Simulation summary

BaWAs3 (C2/m) | TM | average DOS within approximately ±0.2 eV of the Fermi level: 0.393 states/eV per atom
Sc2HfInC (No. 123), +1.5% uniaxial strain along [110], other dimensions held | vdW-DF-cx | average DOS within approximately ±0.2 eV of the Fermi level: 0.413 states/eV per atom | ΔE vs. the undeformed cell: 2.849 meV per atom | axial stress under uniaxial loading (tensile positive): 3.279 GPa
Mg2AlGeP (P21/m) | PBEsol+D3(BJ) | average DOS within approximately ±0.2 eV of the Fermi level: 0.119 states/eV per atom
B1 InSe, +1.5% biaxial strain in the (001) plane | TPSS | average DOS within approximately ±0.2 eV of the Fermi level: 0.490 states/eV per atom | Fermi velocity averaged over the Fermi surface: 8.208 10⁵ m/s
InAuNiSn (No. 156) | WC | average DOS within approximately ±0.2 eV of the Fermi level: 0.518 states/eV per atom | Fermi velocity averaged over the Fermi surface: 7.388 10⁵ m/s
MgCuAl (No. 107), on the lattice of MgZnAl | SCAN | average DOS within approximately ±0.2 eV of the Fermi level: 0.322 states/eV per atom
ScTa3Zr2 (No. 189) | r2SCAN | average DOS within approximately ±0.2 eV of the Fermi level: 1.237 states/eV per atom
ScZrPd6 (No. 123) | HSE12 | average DOS within approximately ±0.2 eV of the Fermi level: 0.136 states/eV per atom
HfNbSn (I4/mmm) | rev-vdW-DF2 | average DOS within approximately ±0.2 eV of the Fermi level: 0.562 states/eV per atom
CaCo2BP (No. 107) | MS-B86bl | average DOS within approximately ±0.2 eV of the Fermi level: 0.324 states/eV per atom
Zr2Ti3VO2 (No. 44) | MGGAC | average DOS within approximately ±0.2 eV of the Fermi level: 0.571 states/eV per atom
ScMo5 (No. 12), +1.5% biaxial strain in the (001) plane | vdW-DF3-opt1 | average DOS within approximately ±0.2 eV of the Fermi level: 0.680 states/eV per atom | ΔE vs. the undeformed cell: 8.662 meV per atom | average of the two in-plane principal stresses (tension taken as positive): 5.663 GPa